First-principles data

Crystal, Space group, Case, Theory, Remark, Result
a free-standing (011) film of 4 cation layers cut from polar orthorhombic (Pca21) ZrO2, -, "polar axis c, with 1 × (OH⁻ added on the positive face and H⁺ added on the negative face) per 38 Å² cell", r2SCAN on r2SCAN+rVV10 geometries, "not checked against measurements; rough, as the bare film leaves this phase", "H2O uptake energy of the bare film, normalised to the number of charge pairs placed on its faces (negative if favourable) -0.726 eV"
the reaction CH2OH* → CHOH* + H* on Cu(111), -, -, rev-vdW-DF2, this method missed its lab check, Ea from the adsorbed reactant 0.85 eV
gas-phase reaction Cu(acac) → Cu + acac, -, acac: acetylacetonato, a collision-limit estimate on r2SCAN-D4//PBE0-D3(BJ), not checked against measurements, upper-limit estimate of log10(k∞ / s⁻¹) at T = 200 °C -20.2; upper-limit estimate of log10(k∞ / s⁻¹) at T = 300 °C -13.6; upper-limit estimate of log10(k∞ / s⁻¹) at T = 400 °C -9.0
"hydroxylated anatase TiO2(001), with 4.7 terminal OH per nm²", -, "C atom (in C2H6In; bonded to 3 H and In; one of 2 alike) of the adsorbed product of the step O-H* + InMe3 → O-InMe2* + CH4, coverage 0.78 per nm²", r2SCAN ΔSCF on r2SCAN+rVV10 geometries, "its lab check passed, but had no case like this; the real surface's full reconstruction is left out; the product may have lower forms", carbon 1s ionisation energy referred to the adsorbate-free surface's vacuum level after calibration against a single measured line 288.84 eV
amorphous InGaZnO4 generated with a cooling rate of 3 K/ps, -, "O atom (bonded to 2 Ga and 1 Zn; 3.73 Å from the defect) at interstitial H (charge -1; as a hydroxyl; nearest metals Ga at 2.4 Å, In at 2.4 Å, Zn at 2.4 Å, In at 2.7 Å and Ga at 3.4 Å)", r²SCAN, "not checked against measurements; a learned potential made the glass; metals trap two of the electrons, and in HSE06 such forms are almost never as stable as charge +1; includes a lasting rearrangement of the glass; without the cell's charged background, about 0.2 eV higher per unit of positive charge; with the core hole its sign may differ", "O 1s BE shift (initial state only) vs. mean O BE of the defect-free film -0.03 eV; ΔEB(O 1s, initial state) with respect to the same site in the defect-free cell -0.26 eV"
formation of the Se(SH)⁺/H⁻ ion pair in electron collisions with free SeH(SH) molecules, -, -, B2GP-PLYP-D3(BJ)//ωB97X-D3(BJ), not checked against measurements; a ground state's spin is unsure, 0 K thermochemical threshold energy 11.27 eV
interstitial Mo in amorphous AlN, -, "+3 charge state, Fermi level at the middle of the gap, averaged over supercells using the most stable site in each", HSE06 on r2SCAN geometries, not checked against measurements; a learned potential made the glass, formation energy with μ_Mo set to the energy of an isolated Mo atom -1.74 eV
Mo(110) with a terrace F density of 3.6 per nm², -, "etch step *MoO2F + *F → MoO2F2(g) (the Mo is an adatom, and takes F from the terrace), surface unit cell of 1.12 nm²", rev-vdW-DF2//r2SCAN+rVV10, not checked against measurements, product desorption energy 3.82 eV; product desorption energy from the most stable adsorption geometry found 4.07 eV
diamond cubic Si, Fd-3m, "vacancy of Si next to interstitial Cl, net spin 1 μB at charge +2 and 0 μB at charge +1", HISS, may be a broken-symmetry spin state; such values missed their lab check, "Eem for electron capture at q = +2 (vertical, if radiative) 0.98 eV; vertical photoionisation energy for electron release from charge state +1 1.30 eV; Eem for hole capture at q = +1 (vertical, if radiative) 0.12 eV; vertical photoionisation energy for hole release from charge state +2 0.44 eV"
the reaction Ru(CH3)Cp(CO)2(g) + CH3CH2OH(g) → Ru(s) + CpH(g) + CH3CHO(g) + 2 CO(g) + CH4(g), -, -, r2SCAN+rVV10//rev-vdW-DF2, "this method missed its lab check, putting depositions too far uphill", reaction energy from total electronic energies 2.13 eV; ΔG at 200 °C with each gas at 1 bar -0.21 eV; ΔG at 300 °C with each gas at 1 bar -0.64 eV; ΔG at 400 °C with each gas at 1 bar -1.06 eV
pristine tungsten (110) substrate, -, "C atom (bonded to 2 H and C, and to 3 W of the surface) of intact adsorbed (2,4-dimethylpentadienyl)(ethylcyclopentadienyl)ruthenium, coverage 0.88 × 10¹⁴ cm⁻²", r2SCAN ΔSCF on r2SCAN+rVV10 geometries, "not checked against measurements; partly dissociated, with a bond stretched by over 18%", "core-level C 1s binding-energy shift (relative to C bonded to 2 H, C and Ru in gaseous Ru(EtCp)(dmpd), after adding the adsorbate-free surface's work function) 0.65 eV; initial-state part of the C 1s shift (relative to C bonded to 2 H, C and Ru in gaseous Ru(EtCp)(dmpd), after adding the adsorbate-free surface's work function) 3.16 eV; final-state (screening) part of the C 1s shift (relative to C bonded to 2 H, C and Ru in gaseous Ru(EtCp)(dmpd), after adding the adsorbate-free surface's work function) -2.51 eV"
"amorphous multicomponent oxide with In, Ga and Zn cations in a mole ratio of 1:1:2", -, "O atom (bonded to 1 In, 1 Ga and 3 Zn; to 1 In, 1 Ga and 2 Zn without the defect; 2.91 Å from the defect) at an O vacancy (charge 0; the missing O was bonded to 1 In, 1 Ga and 2 Zn; nearest metals Ga at 1.7 Å, Zn at 1.7 Å, In at 1.8 Å, Zn at 2.3 Å and In at 3.4 Å)", HSE06 on r2SCAN geometries, such values missed their lab check; a learned potential made the glass, ¹⁷O C_Q -1.17 MHz
TiSi2, "Fddd, orthorhombic", "carbon trapped by the titanium vacancy, C adjacent to 4 Si, counting the cost of creating the vacancy, diamond as C source, pure Ti as sink for the removed atom", r²SCAN, not checked against measurements, dissolution energy neglecting zero-point vibrations 5.53 eV
unsupported 8-cation-layer Hf0.5Zr0.5O2 (001) slab cleaved from the monoclinic P21/c phase, -, "2 H2O adsorbed on each side of the slab per 27 Å² cell, alternating Hf and Zr cation planes", r2SCAN+rVV10, not checked against measurements; sensitive to the arrangement of H, avg. bond length of H2O bound to 1 cation (higher-E_vac face) 2.37 Å; mean QTAIM charge of H2O bonded to 1 cation at the surface with the higher vacuum energy level 0.01 e
substitutional nitrogen impurity (N_O) in an amorphous oxide of In and Ga in the atomic ratio 1:1, -, O site originally coordinated by Ga (1.83 Å) and two In (2.09 and 2.10 Å), DD-PBE0, "a learned potential made the glass; not checked against measurements, and a related check on crystals missed; one site in one model; includes a lasting rearrangement of the glass", (1+/1-) level's depth below the conduction band minimum 1.58 eV; (1+/1-) level relative to the valence band maximum 1.87 eV
"wurtzite AlN alloyed with Mg and Ge at 25% and 25% of the cation sites, respectively", -, "zero external stress, random alloy modelled by one Al24Mg12Ge12N48 SQS", r²SCAN, not checked against measurements, unit-cell dimension a 3.175 Å; lattice constant c 5.086 Å
layered hexagonal (held flat) AlN with In on 41.7% of the cation sites, -, "stress-free, one quasi-random Al28In20N48 cell", HSE06 on r2SCAN+rVV10 geometries, this method missed its lab check, calculated band-gap energy (counting any defect levels) 2.41 eV
"TiO2 (anatase, 16 f.u.) with Ti partially replaced by 1 La and 1 Ta", -, "stress-free C2 structure, lowest-energy arrangement identified", r2SCAN+rVV10, not checked against measurements, smallest unit cell dimension 3.796 Å; second-largest lattice parameter 3.796 Å; lattice constant along the longest crystallographic axis 10.029 Å; volume per f.u. 36.13 Å3; largest displacement magnitude u_max from ideal positions 0.67 Å
"wurtzite AlN alloyed with Mg and Sn at 12.5% and 12.5% of the cation sites, respectively", -, "zero external stress, random alloy modelled by one Al36Mg6Sn6N48 SQS", PBEsol, the same calculation in r2SCAN+rVV10 missed its lab check, εxx^∞ (x ⊥ c) 5.01; optical dielectric constant along the c-axis 5.33
gas-phase dissociative electron attachment e⁻ + AlH2(NHMe) → AlH2 + NHMe⁻, -, -, ωB97M-V//ωB97X-D3(BJ), not checked against measurements, 0 K thermochemical threshold energy 4.00 eV
Co on Se's site in free-standing monolayer 2H-MoSe2, -, -, r2SCAN+rVV10 with spin–orbit coupling, such values missed their lab check, (1+/0) level relative to the valence band maximum 0.22 eV; (1+/0) level's depth below the conduction band minimum 1.24 eV; ε(+1/0) vs. vacuum -5.26 eV; (0/1-) level relative to the valence band maximum 1.34 eV; (0/1-) level's depth below the conduction band minimum 0.12 eV; ε(0/-1) vs. vacuum -4.14 eV
clean molybdenum (110) versus OH-terminated amorphous SiO2 (4.1 OH/nm²), -, "initial uptake of tricarbonyl(cycloheptatriene)molybdenum after the inhibitor bis(dimethylamino)dimethylsilane (100 Pa; a layer with a one-molecule gap in each cell wherever it stays), precursor pressure at the surface 10 Pa", transition-state theory on optB88-vdW//r2SCAN+rVV10 (no better than guessing on published processes), "r2SCAN+rVV10 missed its lab check on sticking probabilities; first steps on ideal surfaces, not a film's selectivity; one patch of a glass that a learned potential made; the limits are for a further step that takes 1 s or no time; the slab has a lower form; this approach missed its lab check on selectivity; uptake on Mo(110) may be too high; uptake on SiO2 is rough", "lower limit of log10 of the uptake-rate ratio Mo(110)/SiO2 at 150 °C 10.9; lower limit of log10 of the uptake-rate ratio Mo(110)/SiO2 at 250 °C 9.9; lower limit of log10 of the uptake-rate ratio Mo(110)/SiO2 at 350 °C 9.2; upper bound on log10 of the uptake-rate ratio, Mo(110) to SiO2, at 150 °C 13.9; upper bound on log10 of the uptake-rate ratio, Mo(110) to SiO2, at 250 °C 14.0; upper bound on log10 of the uptake-rate ratio, Mo(110) to SiO2, at 350 °C 12.3"
4H-SiC, P63mc, "interstitial O next to interstitial O, 4H polytype, charge -2, Cs symmetry", r²SCAN, -, O–C bond length at the defect 1.435 Å; d_avg(O–Si) for the defect O nearest to Si (2 Si neighbors) 1.778 Å; net spin magnetic moment 0 Bohr magnetons
(101) face of alpha-cristobalite SiO2 with 2.4 O-bound trimethylsilyl groups and 2.4 OH groups per square nanometre, -, "C atom (in a molecule with no bond to the surface; bonded to 2 H, O and C) of intact adsorbed EtOH, coverage 0.61 × 10¹⁴ cm⁻²", r2SCAN+rVV10, one of several forms of this termination, bond distance R(C–H) 1.10 Å; bond distance R(C–O) 1.44 Å; C–C bond length 1.51 Å; height relative to the topmost heavy atom of the surface before adsorption -1.2 Å
a Si dangling bond (backed by three O) near the interface of SiO2 on Si(001) (model 2), -, "2.6 Å into the amorphous SiO2 from interface 1, total charge 0, reaction: among the atoms of Si• + HCl, a step that breaks H-Cl and Si-H and forms Si-H and Si-Cl", HISS + transition-state theory with a kT/h prefactor, one path at one site in one model; a more direct path may be much lower; the dangling bond's spin starts on another atom; not checked against measurements, log₁₀ of the forward reaction rate (s⁻¹) including zero-point energy at 125 °C -2.1; log₁₀ of the forward reaction rate (s⁻¹) including zero-point energy at 400 °C 4.3; log10 of the ZPE-corrected reverse rate constant in s⁻¹ at 125 °C -0.8; log10 of the ZPE-corrected reverse rate constant in s⁻¹ at 400 °C 5.0
amorphous ternary oxide containing indium and zinc in a mole ratio of 5 to 1, -, "H atom (neighbours Zn at 1.85 Å (which has 4 O); nearest O at 2.18 and 2.38 Å) with the most spin in its sphere at interstitial H (charge 0; as H on metal; nearest metals Zn at 1.9 Å, Zn at 2.8 Å, Zn at 3.0 Å, In at 3.0 Å and In at 3.1 Å)", LAK on r2SCAN geometries, a learned potential made the glass; this form is never the stable one in HSE06, ¹H a_iso 1115 MHz; smallest-magnitude principal value of the ¹H hyperfine tensor 1111 MHz; ¹H A-tensor principal value (middle by absolute value) 1116 MHz; A_max(¹H) (hyperfine principal value of largest magnitude) 1117 MHz
ReZrSi, "P-62m, hexagonal", r2SCAN-relaxed structure, r2SCAN + Boltzmann transport with a constant mean free path, this method missed its lab check; so anisotropic that a polycrystal's value can lie far from the mean, "low-field ordinary Hall constant at 295 K for a field applied along the a direction (positive if hole-like) 9.12 ×10⁻¹⁰ m³/C; normal Hall coefficient at 295 K in a weak magnetic field parallel to c (negative for n-type conduction) 34.5 ×10⁻¹⁰ m³/C; ordinary RH at 295 K (low-field limit, directional average, negative if electron-like) 17.6 ×10⁻¹⁰ m³/C"
zinc-blende ZnS, F-43m, "Ge on Zn's site, in its lowest form at each charge", HSE06, not checked against measurements, "(1+/0) level relative to the valence band maximum 1.65 eV; dε(+1/0)/dP, referenced to the VBM 26 meV/GPa; linear pressure coefficient of E_CBM − ε(+1/0) 37 meV/GPa"
Rh, -, -, RPBE, not checked against measurements, "areal ballistic conductance for transport normal to the (001) plane 2.32 ×10¹⁵ S/m²; areal ballistic conductance for transport normal to the (110) plane 2.26 ×10¹⁵ S/m²; areal ballistic conductance for transport normal to the (111) plane 2.16 ×10¹⁵ S/m²; mean ballistic G/A, averaged over all planes 2.26 ×10¹⁵ S/m²"
amorphous Al2O3 with 7.2 OH per nm², -, "Mo(CO)6 adsorbed on a full inhibitor layer of ethanethiol (bound by EtSH + OH* → C2H5S* + H2O; 4.5 per nm²), 1.11 nm² cell", transition-state theory on ωB97M-V//r2SCAN+rVV10, not checked against measurements; one patch of a glass that a learned potential made; the slab has a lower form; with estimated vibrations, Arrhenius activation energy of molecular desorption at 250 °C 0.44 eV; common logarithm of k_des in s⁻¹ for the molecularly adsorbed species leaving intact at 150 °C 11.1; common logarithm of k_des in s⁻¹ for the molecularly adsorbed species leaving intact at 250 °C 12.2; common logarithm of k_des in s⁻¹ for the molecularly adsorbed species leaving intact at 350 °C 12.8
the aqueous equilibrium [TaCl(OH)4(H2O)] + Cl⁻ + H⁺ ⇌ [TaCl2(OH)3(H2O)] + H2O, -, -, ωB97M-V/C-PCM//B3LYP-D4 with no outer waters and a literature proton hydration energy, "not checked against measurements, and ωB97M-V/SMD's mean absolute error on binding constants is 8.1 log units", log10 equilibrium constant (25 °C) -1.4
"bare Ru(0001) vs. methylated amorphous SiO2 standing in for SiOCH, σ(Si-CH3) = 2.8 nm⁻², σ(OH) = 1.4 nm⁻²", -, "initial uptake of (1-ethyl-1,4-cyclohexadiene)(ethylbenzene)ruthenium after the inhibitor butylphosphonic acid (100 Pa; a full layer wherever it stays), precursor pressure at the surface 10 Pa", transition-state theory on optB88-vdW//r2SCAN+rVV10 (no better than guessing on published processes), "r2SCAN+rVV10 missed its lab check on sticking probabilities; first steps on ideal surfaces, not a film's selectivity; one patch of a glass that a learned potential made; the limits are for a further step that takes 1 s or no time; the slab may have a lower form; this approach missed its lab check on selectivity; uptake on Ru(0001) may be too low; uptake on SiOCH may be too low", "lower limit of log10 of the uptake-rate ratio Ru(0001)/SiOCH at 150 °C -61.0; lower limit of log10 of the uptake-rate ratio Ru(0001)/SiOCH at 250 °C -48.9; upper bound on log10 of the uptake-rate ratio, Ru(0001) to SiOCH, at 150 °C -57.5; upper bound on log10 of the uptake-rate ratio, Ru(0001) to SiOCH, at 250 °C -43.5"